Simulation summary

Within HSE06 on r2SCAN geometries, a Zn atom (neighbours O at 1.94, 2.01 and 2.13 Å; H at 1.66 Å; nearest metal In at 3.02 Å; 1.48 Å from the defect) at an O vacancy holding one H (charge -1; as H on metal; the missing O was bonded to 1 In, 1 Ga and 1 Zn; nearest metals Zn at 1.5 Å, Ga at 2.0 Å, In at 2.8 Å, In at 3.2 Å and Ga at 3.3 Å) in InGaZnO$_4$ quenched into the amorphous state at 270 K ps⁻¹ (remark: such values missed their lab check; a learned potential made the glass; it may ionize in a larger cell; metals trap two of the electrons, and in HSE06 such forms are almost never as stable as charge +1) is found to have a quadrupole coupling C_Q of ⁶⁷Zn of 24.7 MHz and a field-gradient asymmetry η of 0.47.